Computed values

| Formula | Space group | Case | Functional | Theoretical bandgap energy [eV] |
|---|---|---|---|---|
| Pd₂NiAu(112̄0) surface | R3̄m | thickness t = 6.9 Å | HSE12s | 0.0 |